With hybrid DFT (HSE06), we obtain for Hg₄Cd₂Se₃S₃ (space group No. 1) (+1% isotropic strain within the (010) plane) a theoretical band gap of 0.59 eV.

With hybrid DFT (HSE06), we obtain for Zr3W2 (space group I4/mmm) (+0.8% uniaxial strain along [001]) a theoretical band gap of 0.00 eV.

With hybrid DFT (HSE06), we obtain for Pd₃MnHf₄ (space group No. 123) a theoretical band gap of 0.00 eV.

With r2SCAN+rVV10, we obtain for WCu7 (space group Fm-3m) a theoretical band gap of 0.00 eV.